ordered Hf0.5Zr0.5S2, 2D sheet by DFT (PBE) => E_vac − E_CBM 5.22 eV